Computed values

With r²SCAN, we obtain for an O atom (neighbours Ga at 1.84 Å (which has 4 O), Zn at 1.91 Å (4 O), Zn at 2.01 Å (3 O); 3.02 Å from the defect) at interstitial H (charge -1; as H on metal; nearest metals Zn at 1.7 Å, Zn at 1.8 Å, Ga at 3.3 Å, In at 3.5 Å and In at 3.6 Å) in InGaZnO4 in a low-density amorphous state at 5.24 g/cm³ (remark: such values missed their lab check; a learned potential made the glass; usually not the lowest form at this charge; includes a lasting rearrangement of the glass) a ¹⁷O C_Q of 4.12 MHz and an electric-field-gradient (EFG) asymmetry η of 0.39.